Computed values

trigonal C2GeSn3 in P3m1, -2.4% biaxial strain in the (0001) plane by revTPSS -> computed band gap 0.0 eV